Calculated properties

tungsten gallium carbide (W₂GaC) in P6₃/mmc, at p = 4.5 GPa
functional: PBEsol
wavenumber of the lowest-lying optical phonon at the Brillouin zone centre (negative if imaginary): 61.97 cm⁻¹

MoSiC₂ in P6₃mc
functional: r²SCAN
E_f: 0.22 eV atom⁻¹